Simulation summary

methylated amorphous SiO2 as a model for SiOCH, with 2.8 Si–CH3 nm⁻² and 1.4 OH nm⁻², reaction [C4H9O3P]H* + RuCp2 → [C4H9O3P]Ru(C5H5)* + CpH (RuCp2 = bis(cyclopentadienyl)ruthenium) at a full inhibitor layer of butylphosphonic acid (bound by BuPO3H2 + OH* → PC4H10O3* + H2O; 0.7 per nm²), A = 1.45 nm², P = 10 Pa by transition-state theory on r²SCAN+rVV10 (remark: not checked against measurements; one patch of a glass that a learned potential made; the slab may have a lower form; with estimated vibrations) -> log10 of the desorption rate constant of the gaseous product in s⁻¹ at 250 °C 7.5, log10 of the probability of reaction per gas-surface collision at 250 °C -18.1